Simulation summary

MeOH adsorbed on α-quartz SiO2(0001) with 9.7 geminal silanols per nm², coverage 0.70 per nm², intact by RPA@PBEsol//r2SCAN+rVV10 (remark: the same calculation in CCSD(T)-corrected RPA+rSE missed its lab check) -> adsorption energy (negative if bound) -0.46 eV
AlEt3 adsorbed on amorphous HfO2 with 6.7 OH per nm², coverage 0.84 per nm², intact by RPBE-D3//r2SCAN+rVV10 (remark: not checked against measurements; one small patch, and a learned potential made the glass; counts from the monomer, though the vapour can be largely dimers) -> adsorption energy (negative if bound) -1.71 eV